O-precovered Ru(0001) (θ = 0.25 ML, hcp hollows, 2×2 structure), reaction aniline → C6H7N* (in which its C bonds to the surface's O), supercell area 1.01 nm², p_gas = 10 Pa / transition-state theory on optB88-vdW//r2SCAN+rVV10 (remark: r2SCAN+rVV10 missed its lab check on sticking probabilities; with estimated vibrations) / decadic logarithm of the rate coefficient in s⁻¹ for reaction out of the adsorbed state at 250 °C 0.8
amorphous SiO₂ with 4.1 × 10¹⁴ F atoms/cm², reaction MoCl5 → MoCl4* + Cl*, supercell area 1.45 nm², p_gas = 10 Pa / transition-state theory on rev-vdW-DF2//r2SCAN+rVV10 (remark: this method missed its lab check on sticking probabilities; one patch of a glass that a learned potential made; the slab has a lower form; with estimated vibrations) / decadic logarithm of the rate coefficient in s⁻¹ for reaction out of the adsorbed state at 250 °C -12.9
amorphous Al₂O₃ with 7.2×10¹⁴ OH/cm², reaction O-[C3H9Si]* + MoO2Cl2 → O-MoOCl2(O[C3H9Si])* at a full inhibitor layer of chlorotrimethylsilane (bound by SiMe3Cl + H* → SiC3H9* + HCl; 2.7 per nm²), supercell area 1.11 nm², p_gas = 10 Pa / transition-state theory on HSE06-D3(BJ)//r2SCAN+rVV10 (remark: not checked against measurements; one patch of a glass that a learned potential made; the slab has a lower form; with estimated vibrations) / decadic logarithm of the rate coefficient in s⁻¹ for reaction out of the adsorbed state at 400 °C 1.3
β-Si₃N₄(0001) with surface group densities of 6.0 nm⁻² (OH) and 6.0 nm⁻² (NH), reaction [C4H12NSi]* + Ru(tmm)(CO)3 → [C4H12NSi]Ru(tmm)(CO)2* + CO (Ru(tmm)(CO)3 = tricarbonyl(trimethylenemethane)ruthenium) at a full inhibitor layer of bis(dimethylamino)dimethylsilane (bound by SiMe2(NMe2)2 + H* → SiC4H12N* + C2H7N; 2.0 per nm²), less one molecule per cell,, supercell area 1.50 nm², p_gas = 10 Pa / transition-state theory on ωB97M-V//r2SCAN+rVV10 (remark: not checked against measurements; an unconfirmed saddle; the slab has a lower form; with estimated vibrations) / decadic logarithm of the rate coefficient in s⁻¹ for reaction out of the adsorbed state at 250 °C -10.2